WNi (space group Pm-3m) by PET-OMat-S (machine-learned potential) (remark: doubtful: the cell is unstable against strain in DFT) → C11 128.9 GPa, C12 304.7 GPa, C44 66.48 GPa
cubic intermetallic MoCu2Al (space group F-43m, No. 216) by DFT-PBEsol → C11 177.5 GPa, C12 153.2 GPa, C44 75.91 GPa, ν_VRH 0.392
Ta2RuAl (space group I4/mmm) by DFT-PBEsol (remark: doubtful: the cell is unstable against strain in DFT) → C11 115.6 GPa, C12 293.9 GPa, C13 194.2 GPa, C33 276.1 GPa, C44 91.24 GPa
double perovskite InAgCs2Br6, in the unit cell of Cs2AgBiBr6 by WC → C11 -33.86 GPa, C12 44.41 GPa, C44 7.42 GPa
InB2N2P (space group P3m1) by DFT-PBEsol (remark: doubtful: the cell is unstable against strain in DFT) → C11 -1487 GPa, C12 1857 GPa, C13 77.84 GPa, C33 477.8 GPa, C44 -104.5 GPa
tetragonal intermetallic NbMoRhAl (space group P4mm, No. 99) by DFT-PBEsol (remark: doubtful: the cell is unstable against strain in DFT) → C11 245.2 GPa, C12 212.7 GPa, C13 162.6 GPa, C33 317.1 GPa, C44 -97.69 GPa
B2 MgAu (space group Pm-3m) by EAM (force field) → C11 86.19 GPa, C12 103.2 GPa, C44 65.94 GPa
rhombohedral CaCAs2 (space group R-3m, No. 166) by SevenNet-l3i5 (machine-learned potential) (remark: doubtful: it relaxed to a cell whose proportions differ from the given one's by over 8%) → C11 33.54 GPa, C12 24.26 GPa, C13 30.08 GPa, C33 64.17 GPa, C44 -0.85 GPa
cubic intermetallic NbAu7 (space group Im-3m, No. 229) by PET-OMAD-S (machine-learned potential) → C11 164.2 GPa, C12 173.1 GPa, C44 48.69 GPa, maximum phonon frequency at Γ (simulation cell) 165.8 cm-1
tetragonal intermetallic RuCuAl4 (space group I422, No. 97) by DFT-PBEsol (remark: doubtful: the cell is unstable against strain in DFT) → C11 139.5 GPa, C12 155.1 GPa, C13 63.10 GPa, C33 177.9 GPa, C44 41.78 GPa
AgHF2 (space group R-3m), on the lattice of NaHF2 by DFT-PBE → C11 52.36 GPa, C12 95.15 GPa, C13 98.07 GPa, C33 110.4 GPa, C44 -19.76 GPa
rock-salt AgCl (space group Fm-3m, No. 225), at p = 6 GPa by PET-OMAD-S (machine-learned potential) → C11 127.7 GPa, C12 58.10 GPa, C44 -0.21 GPa; vs lab value: AgCl (Fm-3m) at ambient pressure: C11 = 58.6 GPa (295 K), C44 = 6.25 GPa (single crystal, 293 K, ultrasonic); AgCl (NaCl structure, Fm-3m) at ambient pressure: C12 = 36 GPa